Simulation summary

According to r2SCAN meta-GGA, TiBe12 (space group I4/mmm) has a nearest neighbours (Be–Be) of 2.08 Å and a nearest neighbours (Ti–Be) of 2.57 Å.
According to r2SCAN meta-GGA, SrNi₂Ge (space group Pmmn) has an elastic constant (C44) of 16.5 GPa, an elastic constant (C55) of 14.8 GPa and an elastic constant (C66) of 54.5 GPa.
According to r2SCAN meta-GGA, SrCuAs₂O₇ (space group P2₁/c) has a bulk over shear modulus of 1.93, a longitudinal sound speed of 4.84 km/s, a transverse sound speed of 2.68 km/s, a mean sound speed of 2.99 km/s, a Debye temperature of 373 K and a minimum lattice thermal conductivity of 1.0 W/(m K).
According to r2SCAN+rVV10, Na₃BiCl₆ (space group R3̄) has a mean Bader charge (Na) of 0.88 e, a mean Bader charge (Bi) of 1.78 e and a mean Bader charge (Cl) of -0.74 e.